## α-quartz silicon(IV) oxide, defect pair of substitutional Ga on the Si site and substitutional N on the O site (GaSi–NO), charge +1, spin 1/2, about C1 symmetry, nucleus: O with 2 Si at 1.59 to 1.63 Å, 2.72 Å from the atom with the most spin
PBEsol on HSE06 geometries results
Fermi contact hyperfine coupling a_iso of ¹⁷O: -5.32 MHz
anisotropic ¹⁷O hyperfine coupling constant b (A∥ = a + 2b): -5.34 MHz
eQV_zz/h at the ¹⁷O nucleus: -5.01 MHz
integrated spin magnetization in the atom's Voronoi volume: 0.030 electrons